Computed values

Within HSE06+D3, trigonal Pt2Se3S in P-3m1 is found to have a calculated VBM–CBM gap of 0.0 eV.

Within r2SCAN, orthorhombic LuSc2Ir3 in Cmmm (no spin) is found to have a calculated VBM–CBM gap of 0.0 eV.

Zn2InPSe2 in R3m was studied in DD-r2SCANH with spin-orbit coupling, where its calculated VBM–CBM gap equals 2.1 eV.

Within r2SCAN+rVV10, Rb2CdSnTe4 in I-42m is found to have a calculated VBM–CBM gap of 1.1 eV.